Task: estimate the DFT (PBEsol) result for N atom adsorption on the (111) surface of Cu (space group Fm-3m) (close-packed B step (triangular riser) of the non-reconstructed (332) vicinal face, 11.7 Å terrace width, N line density 1 per 7.6 Å of step) (remark: not checked against measurements).
Answer: terrace-to-step segregation energy (lowest-energy site on each, positive for enrichment at steps) 0.27 eV, change in step energy per unit length on moving N from the terrace to the step -35 meV/Å, log10 of the step-to-terrace site occupancy ratio (most stable site of each, dilute Boltzmann estimate at 25 °C) 4.5, log10 of the step-to-terrace site occupancy ratio (most stable site of each, dilute Boltzmann estimate at 200 °C) 2.8 and log10 of the step-to-terrace site occupancy ratio (most stable site of each, dilute Boltzmann estimate at 400 °C) 2.0

Task: estimate the RPBE on rescaled PBEsol geometries result for the solute Ag on the (0001) surface of Ru (space group P63/mmc) (unreconstructed, with the B step (close-packed, with a triangular microfacet), on the vicinal (01-19) surface with terraces 10.5 Å wide on average, between A and B steps in turn, one Ag per 8.1 Å of step) (remark: not checked against measurements; a single point with large forces left, so relaxing it would change the energy).
Answer: terrace-to-step segregation energy (lowest-energy site on each, positive for enrichment at steps) 0.28 eV, change in step energy per unit length on moving Ag from the terrace to the step -35 meV/Å, log10 of the step-to-terrace site occupancy ratio (most stable site of each, dilute Boltzmann estimate at 25 °C) 4.8, log10 of the step-to-terrace site occupancy ratio (most stable site of each, dilute Boltzmann estimate at 200 °C) 3.0 and log10 of the step-to-terrace site occupancy ratio (most stable site of each, dilute Boltzmann estimate at 400 °C) 2.1

Q: What does RPBE on rescaled PBEsol geometries give for the solute Cd on the (111) surface of Ni (space group Fm-3m) (unreconstructed, with the B step (close-packed, with a triangular microfacet), on the vicinal (332) surface with terraces 11.3 Å wide, one Cd per 7.3 Å of step) (remark: not checked against measurements)?
A: The terrace-to-step segregation energy (lowest-energy site on each, positive for enrichment at steps) is 0.33 eV, the change in step energy per unit length on moving Cd from the terrace to the step is -44 meV/Å, the log10 of the step-to-terrace site occupancy ratio (most stable site of each, dilute Boltzmann estimate at 25 °C) is 5.6, the log10 of the step-to-terrace site occupancy ratio (most stable site of each, dilute Boltzmann estimate at 200 °C) is 3.5 and the log10 of the step-to-terrace site occupancy ratio (most stable site of each, dilute Boltzmann estimate at 400 °C) is 2.5.

Task: estimate the DFT (PBEsol) result for Cl atom adsorption on the (111) surface of Ag (space group Fm-3m) (close-packed B step (triangular riser) of the non-reconstructed (332) vicinal face, 13.2 Å terrace width, Cl line density 1 per 8.6 Å of step) (remark: not checked against measurements).
Answer: terrace-to-step segregation energy (lowest-energy site on each, positive for enrichment at steps) 0.18 eV, change in step energy per unit length on moving Cl from the terrace to the step -21 meV/Å, log10 of the step-to-terrace site occupancy ratio (most stable site of each, dilute Boltzmann estimate at 25 °C) 3.0, log10 of the step-to-terrace site occupancy ratio (most stable site of each, dilute Boltzmann estimate at 200 °C) 1.9 and log10 of the step-to-terrace site occupancy ratio (most stable site of each, dilute Boltzmann estimate at 400 °C) 1.3

Q: What does RPBE on rescaled PBEsol geometries give for N atom adsorption on the (110) surface of Mo (space group Im-3m) (unreconstructed vicinal (5 4 -1) surface, steps along [1-11], terrace width 11.5 Å, one N atom per 8.1 Å of step length) (remark: not checked against measurements)?
A: The terrace-to-step segregation energy (lowest-energy site on each, positive for enrichment at steps) is -0.12 eV, the change in step energy per unit length on moving N from the terrace to the step is 14 meV/Å, the log10 of the step-to-terrace site occupancy ratio (most stable site of each, dilute Boltzmann estimate at 25 °C) is -2.0, the log10 of the step-to-terrace site occupancy ratio (most stable site of each, dilute Boltzmann estimate at 200 °C) is -1.2 and the log10 of the step-to-terrace site occupancy ratio (most stable site of each, dilute Boltzmann estimate at 400 °C) is -0.9.